Calculated properties

Within ωB97M-V/SMD//B3LYP-D4, the third transition state in the aqueous cleavage of the Si-Si bond of Si(OH)3-SiH2F (a cluster model of silicon) by HF (3 further explicit waters, etchant at 1 mol/L, associative path; at this point: 3 H transfers) is found to have an intrinsic atomic orbital charge on the central Si of 1.98 e and an intrinsic atomic orbital charge on the leaving Si of 0.43 e. the third transition state in the aqueous cleavage of the Si-Si bond of SiH(OH)2-SiH3 (a cluster model of silicon) by OH⁻ with N(CH3)4⁺ (3 further explicit waters, etchant at 1 mol/L, its parts already together, associative path; at this point: H transfer) was studied in ωB97M-V/SMD//B3LYP-D4, where its intrinsic atomic orbital charge on the central Si equals 1.64 e and its intrinsic atomic orbital charge on the leaving Si equals -0.05 e. Within ωB97M-V/SMD//B3LYP-D4, the second intermediate in the aqueous cleavage of the Si-H bond of SiH(GeH3)(OH)-H (a cluster model of SiGe) by OH⁻ (3 further explicit waters, etchant at 1 mol/L, associative path; at this point: with the bond broken and a new group on the center) is found to have an intrinsic atomic orbital charge on the central Si of 1.26 e and an intrinsic atomic orbital charge on the leaving H of -0.51 e. Within ωB97M-V/SMD//B3LYP-D4, the second intermediate in the aqueous cleavage of the Si-Ge bond of Si(OH)3-Ge(SiH3)3 (a cluster model of SiGe) by F⁻ (3 further explicit waters, etchant at 1 mol/L, associative path; at this point: with the bond broken and a new group on the center) is found to have an intrinsic atomic orbital charge on the central Si of 1.99 e, an intrinsic atomic orbital charge on the leaving Ge of -0.62 e and a Si-F Wiberg bond order (new bond) of 0.61. Within ωB97M-V/SMD//B3LYP-D4, the second intermediate in the aqueous cleavage of the Si-C bond of Si(OH)3-CH2SiH3 (a cluster model of SiC or SiCO) by HF (6 further explicit waters, etchant at 1 mol/L, dissociative path; at this point: with the bond broken and nothing in its place) is found to have an intrinsic atomic orbital charge on the central Si of 1.87 e and an intrinsic atomic orbital charge on the leaving C of -0.89 e. the third transition state in the aqueous cleavage of the Si-Si bond of Si(OH)F-Si on an edge of a ten-atom cage cut from silicon and capped with H, as on a (100) face (a cluster model of silicon) by water (helped by H3PO4) (3 further explicit waters, etchant at 1 mol/L, associative path; at this point: H transfer) was studied in ωB97M-V/SMD//B3LYP-D4, where its intrinsic atomic orbital charge on the central Si equals 1.59 e and its intrinsic atomic orbital charge on the leaving Si equals -0.22 e. Within ωB97M-V/SMD//B3LYP-D4, the intermediate in the aqueous cleavage of the Si-Ge bond of SiH(GeH₃)(OH)-GeH₃ (a cluster model of SiGe) by water (helped by H₃PO₄) (3 further explicit waters, etchant at 1 mol/L, direct path with no adduct; at this point: with the bond broken and a new group on the center) is found to have an intrinsic atomic orbital charge on the central Si of 1.22 e and an intrinsic atomic orbital charge on the leaving Ge of -0.34 e. Within ωB97M-V/SMD//B3LYP-D4, the fourth transition state in the aqueous cleavage of the Si-Si bond of Si(SiH3)F2-SiH3 (a cluster model of silicon) by HF2⁻ (4 further explicit waters, etchant at 1 mol/L, associative path; at this point: 2 H transfers) is found to have an intrinsic atomic orbital charge on the central Si of 1.67 e and an intrinsic atomic orbital charge on the leaving Si of -0.24 e. Within ωB97M-V/SMD//B3LYP-D4, the third transition state (TS3) in the aqueous cleavage of the Si-Si bond of Si(SiH₃)(OH)₂-SiH₃, a cluster model of silicon, by HF₂⁻ (2 further explicit waters, etchant at 1 mol/L, associative path; at this point: 3 H transfers) is found to have an intrinsic atomic orbital charge on the central Si of 1.57 e and an intrinsic atomic orbital charge on the leaving Si of -0.10 e. Within ωB97M-V/SMD//B3LYP-D4, the third transition state in the aqueous cleavage of the Si-H bond of Si(OH)-H on an edge of a ten-atom cage cut from silicon and capped with H, as on a (100) face (a cluster model of silicon) by water (helped by NH3) (3 further explicit waters, etchant at 1 mol/L, associative path; at this point: H transfer) is found to have an intrinsic atomic orbital charge on the central Si of 1.12 e and an intrinsic atomic orbital charge on the leaving H of -0.43 e. Within ωB97M-V/SMD//B3LYP-D4, the third transition state (TS3) in the aqueous cleavage of the Si-Si bond of SiH(SiH₃)₂-SiH₃, a cluster model of silicon, by OH⁻ (2 further explicit waters, etchant at 1 mol/L, associative path; at this point: H transfer) is found to have an intrinsic atomic orbital charge on the central Si of 0.69 e and an intrinsic atomic orbital charge on the leaving Si of -0.03 e.